Calculations on SnSSe in #156 (P3m1-ordered, unlike-pair fraction 40%) with DFT (r2SCAN) (remark: doubtful: it includes the strain energy of another functional's geometry) yield an energy relative to the P3m1 order with 20% unlike pairs of 2.696 meV/atom.
Calculations on ordered Mg₀.₂₅Cd₀.₂₅Zn₀.₅O in #156 (P3m1-ordered, unlike-pair fraction 40%) with DFT-PBEsol yield an energy relative to the P3m1 order with 20% unlike pairs of -3.317 meV/atom.
Calculations on ordered Cd₀.₂₅Hg₀.₂₅Zn₀.₅Se in #156 (P3m1-ordered, unlike-pair fraction 40%) with DFT-PBEsol yield an energy relative to the P3m1 order with 20% unlike pairs of -0.362 meV/atom.
Calculations on Hf2SSeTe2 in P3m1 (P3m1 order with 40% unlike pairs) with r2SCAN+rVV10 (remark: doubtful: it includes the strain energy of another functional's geometry) yield an energy relative to the P3m1 order with 20% unlike pairs of -0.182 meV/atom.
With optB88-vdW, we obtain for ordered WSe₀.₅Te₁.₅ in #164 (P-3m1-ordered, unlike-pair fraction 20%) (remark: doubtful: it includes the strain energy of another functional's geometry) an energy relative to the P3m1 order with 20% unlike pairs of 1.058 meV/atom.
With DFT-PBE, we obtain for PbGe₂SnTe₅ in #156 (P3m1-ordered, unlike-pair fraction 30%) (remark: doubtful: it includes the strain energy of another functional's geometry) an energy relative to the P3m1 order with 20% unlike pairs of 2.171 meV/atom.
With HSEsol, we obtain for ScGaAl2N4 in P3m1 (P3m1 order with 30% unlike pairs) (remark: doubtful: it includes the strain energy of another functional's geometry) an energy relative to the P3m1 order with 20% unlike pairs of 4.699 meV/atom.
With DFT-PBEsol, we obtain for SnGe5Si2 in P3m1 (P3m1 order with 10% unlike pairs) an energy relative to the P3m1 order with 20% unlike pairs of 0.222 meV/atom.
With DFT-PBEsol, we obtain for ordered ZnS₀.₅Se₀.₂₅Te₀.₂₅ in #156 (P3m1-ordered, unlike-pair fraction 10%) an energy relative to the P3m1 order with 20% unlike pairs of -1.263 meV/atom.
Calculations on Ge₂SbGaTe₅ in #156 (P3m1-ordered, unlike-pair fraction 40%) with DFT-PBE (remark: doubtful: it includes the strain energy of another functional's geometry) yield an energy relative to the P3m1 order with 20% unlike pairs of 1.731 meV/atom.